Computed values

## Al(hfac)(CH3)2 adsorbed on Rh(100), hfac: hexafluoroacetylacetonate
rev-vdW-DF2 results
remark: this method missed its lab check on binding energies
ΔG of adsorption at 200 °C and a pressure of 10 Pa, harmonic adsorbate model: -1.12 eV
ΔG of adsorption at 300 °C and a pressure of 10 Pa, harmonic adsorbate model: -0.77 eV
ΔG of adsorption at 400 °C and a pressure of 10 Pa, harmonic adsorbate model: -0.43 eV

## amorphous gallium-zinc oxide (1:5 Ga:Zn), O atom (bonded to 4 Zn; 2.84 Å from the defect) at an O vacancy with one H 2.8 Å away (charge -1; as H on metal; the missing O was bonded to 1 Ga and 2 Zn; the metals nearest to the vacant site are Zn at 1.5 Å, Ga at 1.6 Å, Zn at 1.9 Å, Zn at 3.2 Å and Zn at 3.5 Å)
r²SCAN results
remark: such values missed their lab check; a learned potential made the glass; metals trap two of the electrons, and in HSE06 such forms are almost never as stable as charge +1; the sign means little, as η is near 1
¹⁷O quadrupolar coupling constant C_Q: -2.12 MHz
EFG asymmetry parameter η: 0.92

## zinc-blende GaAs (F-43m), Pd interstitial migration, path: the lowest for long-range travel, charge 0
HSE results
remark: a rival form or path lies close; an unconfirmed saddle; the same calculation in r2SCAN missed its lab check
lowest eigenvalue of the saddle-point elastic dipole tensor relative to the orientation-averaged ground state (positive for lattice expansion): -3.2 eV
second-largest eigenvalue of the migration dipole tensor P_sad − ⟨P_gs⟩, ground state averaged over its orientations, positive sign for dilation: -2.1 eV
highest principal value of the activation elastic dipole tensor (saddle point minus orientation-averaged ground state, positive for expansion): -1.2 eV

## reaction Ru(dmbd)(CO)3* → Ru(CH3C(CH)C(CH2)CH3)(CO)3* + H* on Ru(10-15) precovered with 11.8 H per nm², 1.69 nm² cell, dmbd: 2,3-dimethylbutadiene
harmonic transition-state theory on RPBE//rev-vdW-DF2 results
remark: an adsorbed state may be short-lived; it may split as it lands; may be too fast, as any rise to the separated fragments isn't counted; the reactant is unbound in this method, so this means little
log10 k_f(200 °C) in s⁻¹: 3.4
log10 k_f(300 °C) in s⁻¹: 4.9
log10 k_f(400 °C) in s⁻¹: 6.0

## InP (F-43m) with Y on 6.25% of the In sites (1.2×10²¹ cm⁻³), periodic array of neutral dopants, at the undoped r2SCAN+rVV10 lattice, no spin-orbit coupling
HSE06 on r2SCAN geometries results
remark: this method missed its lab check
calculated doping-induced band gap change between the host-like band edges: 0.265 eV

## C (Fd-3m), Mn on C's site, charge 0, spin 1/2, about D2d symmetry, nucleus: C with 3 C at 1.51 Å and 1 Mn at 1.76 Å, 1.76 Å from the atom with the most spin, mean of 4 alike
r2SCAN on HSE06 geometries results
net unpaired spin inside the atomic Voronoi polyhedron: -0.021 electrons

## breaking of the Ti-O bond in a cluster model of TiO2, Ti(OH)3-OTi(OH)3, on reaction with Cl⁻ in the aqueous phase, 3 added explicit waters, c(etchant) = 1 mol/L, via initial addition of the new group to the metal
PBE0-D3(BJ)/SMD//B3LYP-D4 results
remark: this method missed its lab check; includes the metal's uptake of water; the metal may hold too few waters; forms with a further bridge, which can be much lower, were left out
Gibbs free energy of the first transition state (Ti-Cl bond formation) relative to the separated reactants at 25 °C: 62.7 kJ/mol
relative Gibbs energy ΔG of the intermediate (bond uncleaved, incoming non-water group bound to the metal, 25 °C, separated reactants as zero): 39.9 kJ/mol
ΔG(isolated reactants → transition state 2) for cleavage of the Ti–O bond at 25 °C: 45.2 kJ/mol
G_rel of the product complex (25 °C, reference: infinitely separated reactants): 54.9 kJ/mol

## Ta at the Σ27 (115)[1-10] symmetric tilt grain boundary in fcc Cu, substituting for Cu 2.0 Å from the boundary plane, one solute atom per 1.00 nm²
r²SCAN results
remark: this method missed its lab check
E_seg vs. substitutional solute in bulk Cu (E_seg < 0: segregation favored): -0.13 eV